Calculated properties

Ca1 Ga1 N3 Sr2 in No. 123, under +1.8% shear between [110] and [001] / r²SCAN (remark: without LO-TO splitting) / highest zone-center phonon: 826 cm⁻¹
Cd1 Pb1 Se1 Te1 in No. 160 / PBEsol / lattice constant a: 4.283 Å / lattice constant c: 20.86 Å / density: 7.910 g/cm³ / mean distance to the nearest neighbour: 2.947 Å